Simulation summary

r2SCAN ΔSCF gives the Ge–Na complex (Ge_Si–Na_i) in diamond cubic elemental silicon (charge +1, atom: Na with 1 Ge at 2.51 Å and 9 Si at 2.51 to 2.79 Å, part of the defect) (remark: such values missed their lab check, which had only other elements; one k-point can split like atoms by about 0.3 eV) a core-level Na 1s binding-energy shift (relative to interstitial Na at charge +1) of 0.03 eV, an initial-state part of the Na 1s shift (relative to interstitial Na at charge +1) of 0.00 eV and a final-state (screening) part of the Na 1s shift (relative to interstitial Na at charge +1) of 0.03 eV.